Q: What does DFT-r2SCAN give for CuY₂Se₄ (space group P2₁/m)?
A: The distance between the nearest copper and selenium atoms is 2.35 Å and the distance between the nearest yttrium and selenium atoms is 2.84 Å.

Task: estimate the r2SCAN+rVV10 result for PaCaRb₂Se₄ (space group P2/m).
Answer: me* (DOS) 7.3 m0, NC (300 K) 4.9e+20 cm⁻³, separation between the lowest conduction band and the next one of the same spin 0.10 eV, hole DOS effective mass 24 m0, valence band effective density of states Nv at room temperature 2.9e+21 cm⁻³ and E(VB) − E(VB−1) in the spin channel of the valence-band maximum 1.52 eV

Task: estimate the DFT-r2SCAN result for Bi₃Ni₂Te (space group C2/m).
Answer: average Bader charge of Ni -0.16 e, average Bader charge of Bi 0.19 e and average Bader charge of Te -0.23 e

Q: What does DFT-r2SCAN give for Hg₂BaF₆ (space group P3̄1m)?
A: The effective mass of electrons in the (001) plane is 0.60 m0 and the c-axis electron effective mass is 0.79 m0.

Q: What does DFT-r2SCAN give for RuTlTeO₆ (space group P312)?
A: The distance between the nearest tellurium and oxygen atoms is 1.95 Å, the distance between the nearest ruthenium and oxygen atoms is 1.96 Å and the distance between the nearest thallium and oxygen atoms is 2.82 Å.

Task: estimate the DFT-r2SCAN result for Sn₂Au₃Ca₃ (space group Cmcm).
Answer: n(Au 5d) per atom summed over filled states 9.7, Au 5d-band center vs. EF (occupied states) -4.81 eV, n(Sn 5s) per atom summed over filled states 1.7, Sn 5s-band center vs. EF (occupied states) -7.44 eV, n(Sn 5p) per atom summed over filled states 3.5 and Sn 5p-band center vs. EF (occupied states) -2.71 eV

Q: What does r2SCAN+rVV10 give for RhBa₆O₂ (space group P1̄)?
A: The principal component of the electric field gradient at the rhodium site is 2.63 ×10²¹ V/m² and the ηQ(Rh) is 0.34.

Q: What does DFT-r2SCAN give for Ca₂H₂(CN₂) (space group P3̄m1)?
A: The principal component of the electric field gradient at the nitrogen site is 1.46 ×10²¹ V/m², the ηQ(N) is 0.00, the modulus of the nitrogen nuclear quadrupole coupling e²Qq/h is 0.721 MHz, the highest zero-field quadrupole resonance frequency of the N nuclei is 0.540 MHz, the principal component of the electric field gradient at the hydrogen site is 0.007 ×10²¹ V/m² and the ηQ(H) is 0.00.

Task: estimate the r2SCAN+U result for Re₂CuBa₄O₁₂ (space group C2/m).
Answer: n(Ba 5p) per atom summed over filled states 5.9, Ba 5p-band center vs. VBM (occupied states) -10.54 eV, n(Cu 3d) per atom summed over filled states 9.2, Cu 3d-band center vs. VBM (occupied states) -3.32 eV, n(Re 5d) per atom summed over filled states 3.8 and Re 5d-band center vs. VBM (occupied states) -4.93 eV

Q: What does DFT-HSE06 give for ZnY₆Ge₂S₁₄ (space group P3)?
A: The calculated energy gap is 3.04 eV.

Task: estimate the DFT-r2SCAN result for AlNi₂Y₆ (space group Immm).
Answer: unscreened Drude plasma energy 1.64 eV, lowest principal unscreened plasma frequency 1.48 eV, lowest-energy plasmon 12.64 eV, plasmonic figure of merit −ε′/ε″ at 633 nm 0.27, solar absorptivity of the opaque material 43 % and T_vis of a 10 nm film 29 %

Task: estimate the DFT-r2SCAN result for Sn₂La₄N (space group P2₁/m).
Answer: g(EF) 0.21 per eV per atom

Task: estimate the DFT-r2SCAN result for CaPt2Ga2 (space group I4/mmm).
Answer: wavelength of the dip in reflectivity 580 nm and dip reflectivity R_dip 58 %

Task: estimate the DFT-HSE06 result for BaAl2Te4 (space group I422).
Answer: calculated smallest valence-to-conduction band separation at the same k-point 2.46 eV, calculated band-gap energy (incl. SOC) 2.00 eV and calculated smallest same-k valence-to-conduction gap with SOC 2.44 eV

Q: What does r2SCAN+rVV10 give for SrSb6S8I4 (space group P-1)?
A: The calculated smallest same-k valence-to-conduction gap with SOC is 1.69 eV.

Task: estimate the r2SCAN + spin-orbit coupling result for ZnSr₂O₂BrCl (space group I4mm).
Answer: SOC-induced valence-band spin splitting 0.00 meV and conduction band spin-splitting energy 0.00 meV

Q: What does r2SCAN+rVV10 give for CeNa₂GeSe₄ (space group P2/m)?
A: The average Bader charge of Na is 0.85 e, the average Bader charge of Ce is 1.83 e, the average Bader charge of Ge is 0.79 e and the average Bader charge of Se is -1.08 e.

Task: estimate the r2SCAN+U result for MnCa₂F₆ (space group P4₂/mnm).
Answer: me* (DOS) 0.37 m0, NC (300 K) 5.6e+18 cm⁻³, separation between the lowest conduction band and the next one of the same spin 1.23 eV, absolute energy difference between the majority- and minority-spin conduction band edges 0.34 eV, effective mass (holes) 7.1 m0 and hole DOS effective mass 12 m0

Q: What does r2SCAN shifted to the HSE06 gap give for Rb2KTcO4 (space group I-4)?
A: The calculated absorption onset relative to the band gap is 0.40 eV, the photon energy at which the direct absorption coefficient reaches 10 μm⁻¹ is 4.88 eV, the coefficient of direct absorption for 589 nm light is 0.00 per μm and the ideal PCE at 0.5 μm absorber thickness (direct transitions only) is 6.4 %.

Q: What does DFT-r2SCAN give for Ga₂InMgBa (space group I4̄m2)?
A: The real part of the dielectric function at 633 nm is 2.3 and the imaginary permittivity ε″ at 633 nm is 21.

Q: What does r2SCAN+rVV10 shifted to the HSE06 gap give for Ca₂TlNaCl₈ (space group P2/m)?
A: The n∞ is 1.78, the electronic contribution to the dielectric constant is 3.18, the RI at 589 nm is 1.83, the zero-frequency electronic birefringence Δn(0) is 0.051, the birefringence at 589 nm is 0.057 and the Abbe number is 19.

Q: What does DFT-r2SCAN give for Pt₅Ru₄V₄ (space group I4/m)?
A: The plasma frequency is 3.30 eV, the root-mean-square Fermi velocity is 2.81 ×10⁵ m/s, the bulk resistivity × electron mean free path is 13.7 ×10⁻¹⁶ Ω m², the lowest free-carrier plasma energy is 3.08 eV, the plasma frequency along the direction where it is highest is 3.69 eV and the resistivity × MFP along the best axis is 10.5 ×10⁻¹⁶ Ω m².

Task: estimate the DFT-r2SCAN result for Cd₂Na₄Si₃O₁₀ (space group C2/c).
Answer: ΔE(VB1–VB2) 0.00 eV

Task: estimate the DFT-r2SCAN result for LaNiGeSi2 (space group I4mm).
Answer: lightness (L*) 80, CIE 1976 a* coordinate 0.00, b* (CIELAB color) 2 and colour coordinate C* (CIELAB) 2

Task: estimate the DFT-r2SCAN result for InCo₄Ho₇Ge₁₂ (space group P4/m).
Answer: enthalpy of formation -0.69 eV atom⁻¹

Task: estimate the DFT-r2SCAN result for IrCrV₁₄ (space group Cmmm).
Answer: enthalpy of formation -0.14 eV atom⁻¹

Task: estimate the r2SCAN+rVV10 result for C₁₂H₁₄N₄NiO₆ (space group P1̄).
Answer: me* (DOS) 1.5 m0, NC (300 K) 4.8e+19 cm⁻³, separation between the lowest conduction band and the next one of the same spin 0.12 eV, absolute energy difference between the majority- and minority-spin conduction band edges 0.02 eV, effective mass (holes) 16 m0 and hole DOS effective mass 8.7 m0

Task: estimate the DFT-r2SCAN result for AuSb₂As (space group R3̄m).
Answer: unscreened Drude plasma energy 9.20 eV, lowest-energy plasmon 16.08 eV, plasmonic figure of merit −ε′/ε″ at 633 nm 2.1, solar absorptivity of the opaque material 12 %, T_vis of a 10 nm film 14 % and width of the hyperbolic region 0.00 eV

Q: What does r2SCAN+rVV10 give for Sb₄O₆I (space group C2/m)?
A: The atomic volume is 18.4 Å3/atom.

Task: estimate the DFT-r2SCAN result for tetragonal CsN₃.
Answer: effective mass of electrons in the (001) plane 0.81 m0 and c-axis electron effective mass 3.2 m0

Q: What does r2SCAN+rVV10 give for BaPaBr6 (space group C2/m)?
A: The conduction-band effective mass is 8.70 m0.

Q: What does DFT-r2SCAN give for Ti5Tc4Cu (space group P4/mmm)?
A: The plasma frequency is 4.79 eV, the root-mean-square Fermi velocity is 3.94 ×10⁵ m/s, the bulk resistivity × electron mean free path is 9.98 ×10⁻¹⁶ Ω m², the lowest free-carrier plasma energy is 4.35 eV, the plasma frequency along the direction where it is highest is 4.99 eV and the resistivity × MFP along the best axis is 8.52 ×10⁻¹⁶ Ω m².